r²SCAN ΔSCF on r²SCAN+rVV10 geometries run on amorphous HfO2 with 6.7 F per nm², surface Hf atom (bonded to 4 O and F, and to 2 F of the adsorbate; 3.3 Å below the adsorbate-free surface's top heavy atom) beside reacted NF3 (split into NO (with O from the slab, with no bond to the surface) and 3 × F (on Hf)), coverage 0.84 per nm² (remark: its lab check passed, but had no case like this; one small patch, and a learned potential made the glass; the surface is metastable, as it has a lower form; other products may be lower; less sure for a transition metal in a compound) finished: Hf 4f7/2 BE shift from the substrate signal = 0.39 eV, initial-state Hf 4f7/2 chemical shift referenced to the substrate signal = 0.15 eV, core-hole screening contribution to the Hf 4f7/2 BE shift relative to the substrate signal = 0.24 eV
HSE06 ΔSCF on r²SCAN geometries run on In-Ga-Zn oxide (amorphous, 2:1:2 metal atomic ratio), In atom (neighbours O at 2.04, 2.15, 2.30, 2.34 and 2.39 Å; H at 1.85 Å; nearest metal Zn at 3.03 Å; 1.85 Å from the defect) at an O vacancy holding two H (charge 0; as two H on metals; the missing O was bonded to 2 In and 1 Zn; nearest metals Zn at 2.0 Å, In at 2.1 Å, Zn at 2.9 Å, In at 3.1 Å and Zn at 3.4 Å) (remark: not checked against measurements; a learned potential made the glass; includes a lasting rearrangement of the glass) finished: In 3d core-level shift (CLS) from the mean In binding energy in the pristine film = -0.02 eV
DD-r²SCAN run on C (space group Fd-3m), Be on C's site next to Be on C's site, in its lowest form at each charge finished: relaxation volume in charge state 0 = 5.9 Å³, slope of the defect formation energy versus biaxial strain in the (001) plane (tensile positive) for charge state 0 = -311 meV/%, strain derivative of the defect formation energy for uniaxial stress along [110] (tensile strain positive), charge state 0, minimum over defect orientations = -234 meV/%, dE_f/dε for uniaxial stress ∥ [110] (ε > 0 in tension, q = 0, max. over orientations) = -74 meV/%
r²SCAN+rVV10 run on AlAs(110) slab, otherwise clean, reaction SiH3* → SiH2* + H* (decomposition of an adsorbed fragment; the group's H moves to a surface Al atom that is two bonds from its site, and its Si atom bonds to a surface As atom that is three or more bonds from its site) at two bonded surface atoms (Al-SiH3 and As-H), computational cell spanning 1.36 nm^2 (remark: not checked against measurements) finished: ΔE_rxn = 0.04 eV, reaction energy (to the product, at the best site found) = -0.12 eV